DFT results

| formula | symmetry | functional | birefringence | optical index n |
|---|---|---|---|---|
| ScCuS$_{2}$ | Pnma | r²SCANh, of the electrons alone, at long wavelengths | 0.168 | 2.798 |